* OH-covered monoclinic HfO2(-111) (2.3 terminal OH nm⁻², 2.3 bridging OH nm⁻²), band of the symmetric C-H stretch of CH3 bonded to Si (the higher in wavenumber of 2 such; one mode per cell) at the reacting site after the step O-H* + SiMe2(NMe2)2 → O-SiMe2(NMe2)* + HNMe2, cell area 1.3 nm²: rev-vdW-DF2 (remark: not checked against measurements; the product may have lower forms) per-cell infrared absorption intensity for light polarized normal to the surface 4.4 km/mol